Compound, System, Method, Remark, Result
hydroxylated m-HfO2(-111) with terminal and bridging OH coverages of 2.3 and 2.3 nm⁻², "Hf atom (in C6H17HfN2; bonded to H and 2 N, and to 2 O of the surface) of the adsorbed product of the step O-Hf(NEtMe)3* → O-HfH(NEtMe)2* + MeN=CHMe (earlier: Hf(NEtMe)4 binds at O-H and loses NEtMe as HNEtMe), adsorbate coverage of 0.76 per nm²", HSE06 ΔSCF on r²SCAN+rVV10 geometries, not checked against measurements; the product may have lower forms; less sure for a transition metal in a compound, Hf 4f7/2 core-level shift with respect to Hf bound to 4 N in gas-phase TEMAH 0.41 eV
CoSi2 thermal ALD (Co(acac)2/purge/SiH4/purge) on the Si-terminated (111) surface of CoSi2, "doses: 10 Pa for 2 s then 100 Pa for 10 s, with 5 s purges, acac: acetylacetonate", a mean-field microkinetic model on r²SCAN+rVV10//rev-vdW-DF2 (worse than guessing on published processes), "this model missed its lab check; growth from the precursor alone may be false; the model has no sink for the precursor's carbon, so any that stays limits growth; the precursor may be bound too weakly, as this method favours another spin; saturation is unsure, as dense layers rebuild the surface; no growth of CoSi2, with solid SiO2 favoured; that may be false, as this functional puts deposition too far uphill; not yet steady", "net GPC (Co, 300 °C) 0.0053 atoms/nm²; net GPC (Si, 300 °C) 0.011 atoms/nm²"
"amorphous SiO2 with a methylated surface, used as a model of SiOCH, having 2.8 Si-CH3 and 1.4 OH per square nanometer", "bis(ethylcyclopentadienyl)ruthenium adsorbed on a full inhibitor layer of butyltrihydroxysilane (bound by Si(nBu)(OH)3 → SiC4H11O3* + H*; 2.8 per nm²), less one molecule per cell,, in-plane cell area 1.45 nm²", optB88-vdW//r²SCAN+rVV10, not checked against measurements; one patch of a glass that a learned potential made; the slab may have a lower form, molecular adsorption energy (negative if bound) -1.19 eV
SiO2 on Si(001), "Si dangling bond (backed by three Si, a centre of the Pb family) near the interface, interface 1, 1.0 Å on the Si side, Fermi level at the Si valence-band top, referenced to H2 molecules", DFT-r2SCAN, one site in one model; not checked against measurements, E_form(q = 0) with respect to the H-passivated site 1.17 eV; E_form(q = -1) with respect to the H-passivated site 1.70 eV
anatase (TiO2), "point defect V(Ti), charge -3, spin 1/2, about C2v symmetry, nucleus: Ti with 6 O at 1.80 to 2.16 Å, 1.98 Å from the atom with the most spin, mean of 2 alike", PBEsol on HSE06 geometries, this charge is never the stable one, isotropic HFCC of titanium-47 3.43 MHz; dipolar hyperfine constant T for ⁴⁷Ti (A∥ = a_iso + 2T) -0.13 MHz; nuclear quadrupole coupling constant CQ of ⁴⁷Ti -16.5 MHz; Voronoi spin population of the atom -0.028 electrons
bare Pt(111), "reaction Hf(NEtMe)4 → C12H31HfN4* + H* (by C-H scission; Hf(NEtMe)4 = tetrakis(ethylmethylamido)hafnium), 1.07 nm² cell", r²SCAN+rVV10, crowded by its periodic images; its electronic state is in doubt, Bader charge of the reacting C atom at the transition state 0.61 e; Bader charge of the reacting H atom at the transition state 0.00 e
a-InGaO (In:Ga = 1:5), "O atom (bonded to 1 In and 2 Ga at 1.84 to 2.10 Å) (the higher in coupling of 2 such), defect-free, melt-quenched sample 2", DFT-r2SCAN, such values missed their lab check; a learned potential made the glass, ¹⁷O quadrupolar coupling constant C_Q 5.43 MHz; quadrupole asymmetry parameter η 0.68
"slab model of the monoclinic ZrO2 (011) surface (P21/c, free-standing, 8 cation layers)", after adsorption of 5 H2O per 38 Å² on each of the two surfaces, LDA on r²SCAN+rVV10 geometries, the same calculation in r2SCAN+rVV10 missed its lab check, "surface energy (mean of both faces, relative to the crystal and free H2O at 0 K) -1.47 J m⁻²; E_ads per H2O on the clean slab (negative if exothermic) -1.496 eV"
"aluminum interstitial in hydrogenated silicon nitride glass (SiN:H), 20 at.% hydrogen", "εF = Eg/2, referenced to the VBM", DD-PBE0 on r²SCAN geometries, not checked against measurements; the glass is a bond-switching model; the guest binds to a flaw of the glass in some cells, most stable charge state 1 e
amorphous Ga-Zn oxide (Ga:Zn = 1:1), "Zn atom (bonded to 4 O at 1.87 to 2.10 Å), defect-free, quenched sample 2", DFT-r2SCAN, such values missed their lab check; a learned potential made the glass, ⁶⁷Zn quadrupolar coupling constant C_Q -30.8 MHz; quadrupole asymmetry parameter η 0.31
Ru(0001) surface with a 1/4 ML p(2×2) oxygen adlayer in hcp hollow sites, "surface Ru atom (bonded to 9 Ru, and to Si of the adsorbate; 1.2 Å below the adsorbate-free surface's top heavy atom) beside reacted SiBr4 (split into Br2Si (on O and Ru) and 2 × Br (on Ru)), adsorbate coverage of 0.99 per nm²", PBEsol ΔSCF on r²SCAN+rVV10 geometries, "its lab check passed, but had no case like this; other products may be lower", Ru 3d5/2 core-electron binding energy (CEBE) from EF on a scale anchored to one measured line 279.70 eV; ΔEB(Ru 3d5/2) relative to the substrate line -0.29 eV
"AlN(0001) with every outermost Al atom capped, 75% by NH2 and 25% by NH3", "reaction Ru(C6H6)(chd) → Ru(C6H6)* + chd (Ru(C6H6)(chd) = (benzene)(1,3-cyclohexadiene)ruthenium), 1.00 nm² supercell, gas pressure 10 Pa", transition-state theory on optB88-vdW//r²SCAN+rVV10, not checked against measurements; the polar slab has an unscreened field, "Arrhenius activation energy for product desorption into the gas phase at 250 °C 0.69 eV; 250 °C desorption rate constant of the gaseous product, as log10(k/s⁻¹) 9.7"